{"compound": "low-cristobalite SiO₂(101) carrying 4.9 single (Q³) SiOH groups per 100 Å²", "system": "reaction O-Al(iBu)2* + H → O-Al(iBu)* + isobutane (ligand's removal by a hydrogen atom; following O-H* + Al(iBu)3 → O-Al(iBu)2* + isobutane; the grafted Al is bonded to one O and one OH of the surface), A_cell = 1.63 nm²", "method": "HSE06-D3(BJ)//r2SCAN+rVV10", "remark": "not checked against measurements", "energy of reaction ΔEr (reactants and products both separated) [eV]": -0.80, "energy of the adsorbed products relative to the separated reactants, prior to desorption [eV]": -1.12, "energy change on desorption of the product molecule (adsorbed → gas) [eV]": 0.32}
{"compound": "CH3CHOH adsorbed on Ru(0001) precovered with 2.9 CH2CHCH2 per nm²", "system": "1.02 nm² cell", "method": "rev-vdW-DF2", "oxygen–hydrogen bond length in the adsorbate [Å]": 0.99}
{"compound": "hexagonal Hf", "space_group": "P6₃/mmc", "system": "under (0001)[11̄00] shear, all other stress components relaxed", "method": "PBEsol", "shear force per unit deformed area at 1.4% shear strain [GPa]": 0.74, "shear force per unit deformed area at 3.5% shear strain [GPa]": 1.81, "shear force per unit deformed area at 7% shear strain [GPa]": 3.39, "shear force per unit deformed area at 10.5% shear strain [GPa]": 4.59, "shear force per unit deformed area at 12.2% shear strain [GPa]": 5.03, "shear force per unit deformed area at 14% shear strain [GPa]": 5.33}
{"compound": "monoclinic HfO2", "space_group": "P21/c", "system": "C on O's site next to Ti on Hf's site, charge +1, spin 1/2, on the O site with 3 Hf at a mean 2.08 Å, about C1 symmetry", "method": "DD-PBE0 on HSE06 geometries", "remark": "this charge is never the stable one", "total spin-up minus spin-down population of the C atoms [electrons]": 0.61, "total spin-up minus spin-down population of the Hf atoms [electrons]": 0.06, "total spin-up minus spin-down population of the O atoms [electrons]": 0.25, "total spin-up minus spin-down population of the Ti atoms [electrons]": 0.09}
{"compound": "gaseous Ru(CH3N(CH3)NH)Cl3", "method": "PW6B95-D3(BJ)//ωB97X-D3(BJ)", "remark": "a ground state's spin is unsure", "S–T gap (E_triplet − E_singlet) [kJ mol⁻¹]": 4.4}
{"compound": "adsorbate-free Mo(110)", "system": "band of the skeletal bend at O bonded to C and two Mo (mixed with the Mo-O stretch of O bonded to C and two Mo; one mode per cell) at the reacting site after the step OMe* → H2C=O* + H* (earlier: OMe is adsorbed alone), 1.1 nm² per periodic cell", "method": "r2SCAN+rVV10", "remark": "the product may have lower forms", "portion of the band attributable to the stated motion [%]": 34}
{"compound": "gas-phase protolysis Al(CH₃CH(CH₃)O)(CH₃)₂ + CH₃CH₂OH → Al(CH₃CH₂O)(CH₃)₂ + CH₃CH(CH₃)OH", "method": "ωB97M-V//ωB97X-D3(BJ)", "reaction enthalpy ΔHr (298 K) [kJ mol⁻¹]": 0.5, "reaction Gibbs free energy (T = 100 °C, p = 1 bar) [kJ mol⁻¹]": -0.9, "reaction Gibbs free energy (T = 200 °C, p = 1 bar) [kJ mol⁻¹]": -1.4, "reaction Gibbs free energy (T = 300 °C, p = 1 bar) [kJ mol⁻¹]": -2.0, "reaction Gibbs free energy (T = 400 °C, p = 1 bar) [kJ mol⁻¹]": -2.6}
{"compound": "zinc blende GaAs", "space_group": "F4̄3m", "system": "O–Se defect pair (O_As–Se_As), charge +1, spin 1/2, about Cs symmetry, nucleus: As with 4 Ga at 2.44 to 2.46 Å, 2.46 Å from the atom with the most spin, mean of 2 alike", "method": "r2SCAN on HSE06 geometries", "remark": "this charge is never the stable one; the isotropic part lacks core polarization; in a test radical the isotropic part was over 25% off the all-electron value", "Fermi contact hyperfine constant of ⁷⁵As [MHz]": 114, "⁷⁵As dipolar hyperfine coupling A_dip (A∥ = A_iso + 2A_dip) [MHz]": 27.8}
{"compound": "hydroxylated α-Al2O3(0001), with 15.3 bridging OH per nm²", "system": "reaction O-AlEt2* + O3 → O-AlEt(OOOEt)* (oxidant's insertion; following O-H* + AlEt3 → O-AlEt2* + C2H6; the grafted Al is bonded to one O and one OH of the surface), 1.37 nm² cell", "method": "HSE06-D3(BJ)//r2SCAN+rVV10", "remark": "not checked against measurements", "overall reaction energy, from the separated reactants to the product [eV]": -3.95}
{"compound": "amorphous Ga-Zn-O with Ga:Zn = 1:1", "system": "Zn atom (bonded to 4 O; 3.76 Å from the defect) at an O vacancy (charge 0; the missing O was bonded to 1 Ga and 2 Zn; nearest metals Ga at 1.5 Å, Zn at 1.6 Å, Zn at 1.8 Å, Zn at 2.9 Å and Zn at 3.8 Å)", "method": "HSE06 on r2SCAN geometries", "remark": "such values missed their lab check; a learned potential made the glass; the sign means little, as η is near 1", "C_Q (e²qQ/h) of ⁶⁷Zn [MHz]": -10.8}
{"compound": "Si(111) with an on-top H monolayer (one per top Si) in which I replaces H at an areal density of 5.2 nm⁻²", "system": "recoil ejection of SiI from the surface, whole SiI group kicked along the outward surface normal, 3 Si–Si bonds to the surface, group's Si atom 2.45 Å below the topmost atom, 1.15 nm² cell, 0 K", "method": "RPBE on r2SCAN geometries", "remark": "the same calculation in r2SCAN missed its lab check on differences between elements' cohesive energies", "frozen-geometry removal energy E_rem of neutral SiI [eV]": 4.81}
{"compound": "wurtzite GaN", "space_group": "P63mc", "system": "F on N's site next to a vacancy of Ga, in its lowest form at each charge", "method": "HSE06", "remark": "not checked against measurements", "hydrostatic strain-induced shift in formation energy for charge state q = 0 at ΔV/V = -1.5% [meV]": 83, "hydrostatic strain-induced shift in formation energy for charge state q = 0 at ΔV/V = +1.5% [meV]": -100, "change in defect formation energy at -2% biaxial strain in the (001) plane for charge state 0 [meV]": 103, "change in defect formation energy at +2% biaxial strain in the (001) plane for charge state 0 [meV]": -260, "ΔE_form (-1% strain, uniaxial stress ∥ [100], q = 0, most stable orientation) [meV]": 6, "ΔE_form (+1% strain, uniaxial stress ∥ [100], q = 0, most stable orientation) [meV]": -49}
{"compound": "gaseous RhCp(CO)(NCMe)", "system": "name: (acetonitrile)(carbonyl)(cyclopentadienyl)rhodium", "method": "G0W0@ωB97X-D3(BJ)//ωB97X-D3(BJ)", "remark": "not checked against measurements", "binding energy of occupied level 1, counted from the highest, with levels of like energy grouped [eV]": 6.2, "binding energy of occupied level 2, counted from the highest, with levels of like energy grouped [eV]": 7.2, "binding energy of occupied level 3, counted from the highest, with levels of like energy grouped [eV]": 7.9, "binding energy of occupied level 4, counted from the highest, with levels of like energy grouped [eV]": 8.6, "binding energy of occupied level 5, counted from the highest, with levels of like energy grouped [eV]": 9.0, "binding energy of occupied level 6, counted from the highest, with levels of like energy grouped [eV]": 9.5}
{"compound": "β-Si₃N₄", "system": "As incorporated on the Si sublattice, charge state -3, off-site As (interstitial–vacancy-like), free-carrier scattering neglected, defect concentration 1×10²⁰ cm⁻³", "method": "HSE06 (partly with r2SCAN force constants) + T-matrix and Boltzmann transport", "remark": "the same calculation in r2SCAN missed its lab check on dopants that give free carriers; this method makes the pure crystal's conductivity far too high", "average mass-only phonon-defect scattering rate at 2 THz [ns⁻¹]": 0.41, "average mass-only phonon-defect scattering rate at 3 THz [ns⁻¹]": 3.3, "average mass-only phonon-defect scattering rate at 4 THz [ns⁻¹]": 10, "average mass-only phonon-defect scattering rate at 6 THz [ns⁻¹]": 94, "average mass-only phonon-defect scattering rate at 8 THz [ns⁻¹]": 78, "average mass-only phonon-defect scattering rate at 12 THz [ns⁻¹]": 52}
{"compound": "4H-SiC", "system": "As–Cl defect pair (As_Si–Cl_C), 4H polytype, charge -1, spin 1/2, on the hexagonal site of C and the hexagonal site of Si, about C1 symmetry, nucleus: Si with 4 C at 1.88 to 1.89 Å, 2.67 Å from the atom with the most spin", "method": "DD-PBE0 on HSE06 geometries", "integrated spin magnetization in the atom's Voronoi volume [electrons]": 0.057}
{"compound": "initially bare diamond(100), with symmetric dimers (2×1), after adsorbing 11.9 HF per nm²", "system": "removal of one surface atom as CF4(g), 1.01 nm² cell", "method": "HSE06//r2SCAN+rVV10", "remark": "not checked against measurements; an upper bound; r2SCAN+rVV10's magnetism here may be an artefact", "lowest removal energy found among the sites, with any ligands supplied by the surface [eV]": 6.17}